1. Hf3Te2S2Cl4 in P2: HSEsol magnetization M 0.00 μB per atom
2. GdO2H in Pca21: r²SCAN magnetization M 0.00 μB per atom
3. NbNiBa2O6 in R-3m: PBE+U (remark: the magnetic order is undecided) magnetization M 0.00 μB per atom
4. FeCoCsO4 in P63: r2SCAN+U magnetization M 0.00 μB per atom